Calculated properties

Formula	Case	Theory	Remark	Length of the new Ga-F bond in the product [Å]	Length of the new As-H bond in the product [Å]
GaAs(110), with one OH on each top Ga and one H on each top As	etch step *Ga + *AsH + HF(g) + H2O(g) → *Ga-F + *AsH-H + H2O(g) (HF splitting its H-F bond over Ga and AsH, with H2O as the proton's relay), 1.35 nm² cell	r2SCAN+rVV10	the surface is metastable, as it has a lower form	1.81	1.50